formula & case & functional & remark & result \\
\hline
O vacancy with added 2 F near the interface of La-doped HfO2/SiO2 on Si(001) & 0.2 Å into the amorphous HfO2 from interface 2, the first interface of SiO2 with HfO2 & HISS & one site in one model; includes a wider rearrangement of the stack; a lower structure may be missing; not checked against measurements & passivation reaction energy (negative if exothermic) exchanging atoms with F2 molecules (Fermi level at mid-gap of Si) -8.41 eV; passivation reaction energy (negative if exothermic) from 2 HF, releasing H2 (Fermi level at mid-gap of Si) -2.33 eV \\
C_O + F near the interface of amorphous SiO$_2$ on amorphous InGaZnO$_4$ & 4.0 Å into the amorphous InGaZnO4 from interface 1 & r2SCAN & one site in one model; includes a wider rearrangement of the stack; an unsure charge correction; not checked against measurements & passivation reaction energy (negative if exothermic) exchanging atoms with F2 molecules (Fermi level at mid-gap of amorphous InGaZnO4) -3.32 eV; passivation reaction energy (negative if exothermic) from HF, releasing 1/2 H2 (Fermi level at mid-gap of amorphous InGaZnO4) -0.51 eV \\